DFT results

At the r2SCAN meta-GGA level, L21 SnPd₂Yb shows an optical dielectric constant (real part, 633 nm) of -10 and an imaginary part of the dielectric function at 633 nm of 15.
At the r2SCAN meta-GGA level, HfTi2 (P-62m) shows an imaginary part of the interband dielectric function at 3 eV of 15 and an imaginary part of the interband dielectric function at 5 eV of 7.6.
At the r2SCAN+rVV10 level, BiIrBa₂N (P4/mmm, #123) shows a Bi NQCC (absolute value) of 959 MHz, a frequency of the uppermost Bi NQR line of 160 MHz, a nitrogen electric field gradient (V_zz) of -6.27 ×10²¹ V/m², a nitrogen electric field gradient (EFG) asymmetry parameter of 0.00, a N NQCC (absolute value) of 3.10 MHz and a frequency of the uppermost N NQR line of 2.32 MHz.
At the r2SCAN+rVV10 level, EuFr₂H₄ (I4/mmm, #139) shows a mean Bader atomic volume of francium of 45.3 Å³, a mean Bader atomic volume of europium of 21.8 Å³ and a mean Bader atomic volume of hydrogen of 16.2 Å³.
At the r2SCAN+rVV10 level, MgCdSe2 (Cm) shows a mean atomic volume of 27.2 Å³ per atom.
At the r2SCAN meta-GGA level, ScRhCu2 (P4/mmm) shows a 11 component of the elastic stiffness tensor in Voigt notation of 216 GPa, a 12 component of the elastic stiffness tensor in Voigt notation of 124 GPa, a 13 component of the elastic stiffness tensor in Voigt notation of 116 GPa, a 33 component of the elastic stiffness tensor in Voigt notation of 212 GPa, a 44 component of the elastic stiffness tensor in Voigt notation of 92.0 GPa and a 66 component of the elastic stiffness tensor in Voigt notation of 52.0 GPa.
According to r2SCAN+U, TlMn₃C₄O₁₂ (R32, #155) has a net magnetic moment μ of 0.70 μB per atom.
At the r2SCAN+rVV10 level, Ag₄Sb₃Se₈ (R-3m, #166) shows an optical dielectric constant (real part, 633 nm) of 12 and an imaginary part of the dielectric function at 633 nm of 6.8.
At the r2SCAN meta-GGA level, Ni₃Mg₉La (C2/m, #12) shows a La 5d partial density of states at the Fermi level per eV per La atom of 1.71, a La 4f partial density of states at the Fermi level per eV per La atom of 0.082 and a Ni 3d partial density of states at the Fermi level per eV per Ni atom of 0.50.
According to r2SCAN meta-GGA, Al₂GaNi₅ (Cmmm, #65) has a reflectivity (450 nm) of 46 %, a reflectivity (550 nm) of 59 %, a reflectivity (633 nm) of 64 % and a reflectivity (650 nm) of 65 %.
According to r2SCAN meta-GGA, A15 RhV₃ has an imaginary part of the interband dielectric function at 3 eV of 17 and an imaginary part of the interband dielectric function at 5 eV of 10.
According to r2SCAN meta-GGA, Sn₇Fe₃ (Im-3m, #229) has a logarithmic derivative of the magnetic moment with respect to volume of 1.42 and a bulk modulus (K) of 59.5 GPa.